Compound & Space group & Functional & Result \\
\hline
hexagonal Sc2WB6 & P6/mmm, #191 & DFT (r2SCAN) & nearest neighbours (B–B) 1.76 Å; nearest neighbours (W–B) 2.44 Å; nearest neighbours (Sc–B) 2.46 Å \\
rhombohedral Ba12Ag6Au & R-3, #148 & DFT (r2SCAN) & nearest neighbours (Ba–Au) 3.22 Å; nearest neighbours (Ba–Ag) 3.31 Å \\